Simulation summary

Mg2CdZnS4 (Cm)
functional: DFT-r2SCAN
lowest zone-centre optic mode frequency (negative when imaginary): 54.54 cm⁻¹
mean electronic dielectric constant ε∞: 4.521
orientationally averaged refractive index in the long-wavelength limit: 2.126

Fe2CoB2 (P2/m)
functional: DFT-r2SCAN
magnetic moment per atom: 1.31 Bohr magnetons per atom

K2NbRuO6 (Fm-3m)
functional: SevenNet-0 (machine-learned potential)
bulk elastic modulus: 170 GPa

Cr2B (I4/mcm)
functional: DFT-HSE06
computed energy band gap: 0.00 eV
experimental value: band gap = 0 eV (tetragonal, metallic, no gap)